Simulation summary

According to MACE-MPA-0 (machine-learned potential), Mg₃Y₃Ir₂Au (space group P6̄2m) has a shear modulus (Hill average) of 36.99 GPa, a Young's modulus (Hill average) of 96.90 GPa, an elastic constant C11 of 125.3 GPa, an elastic constant C12 of 56.12 GPa, an elastic constant C13 of 70.54 GPa and an elastic constant C33 of 120.3 GPa.